DFT results

Formula & Symmetry & System & Method & Total spin-up minus spin-down population of the C atoms [electrons] & Total spin-up minus spin-down population of the N atoms [electrons] & Total spin-up minus spin-down population of the Si atoms [electrons] & Total spin-up minus spin-down population of the Ti atoms [electrons] \\
\hline
4H-silicon carbide & #186 & N–Ti defect pair (NC–TiSi), 4H polytype, charge 0, spin 1/2, on the hexagonal site of C and the quasi-cubic site of Si, about Cs symmetry & PBEsol on HSE06 geometries & 0.10 & 0.03 & 0.20 & 0.67 \\